Computed values

1. hydroxylated β-Ga2O3(010) surface with 5.8 terminal and 5.8 bridging OH groups per nm², surface O atom (bonded to H and 2 Ga; donating an H bond to O; 1.7 Å below the surface's top heavy atom; one of 8 alike): PBEsol ΔSCF on r2SCAN+rVV10 geometries (remark: its lab check passed, but had no case like this) O 1s core-electron binding energy (CEBE) relative to vacuum after calibration to a single measured line 536.85 eV, O 1s binding energy shift relative to the substrate peak 1.08 eV
2. amorphous InGaZnO4, In atom (neighbours O at 2.08, 2.10, 2.13, 2.23 and 2.27 Å; nearest metal Ga at 3.04 Å; 2.17 Å from the defect) at an O vacancy (charge +1; the missing O was bonded to 3 In and 1 Zn; nearest metals Zn at 1.8 Å, In at 2.2 Å, In at 2.4 Å, In at 2.5 Å and Zn at 3.0 Å): HSE06 on r2SCAN geometries (remark: not checked against measurements; a learned potential made the glass; this method's Ga and In couplings were 30 to 70% too small in two measured radicals; the isotropic part lacks core polarization; this form is never the stable one in HSE06) ¹¹⁵In isotropic hyperfine coupling constant 754 MHz, smallest-magnitude eigenvalue of the In-115 hyperfine matrix 706 MHz, ¹¹⁵In hyperfine interaction along the principal axis of second-strongest coupling 712 MHz, A_max(¹¹⁵In) (hyperfine principal value of largest magnitude) 844 MHz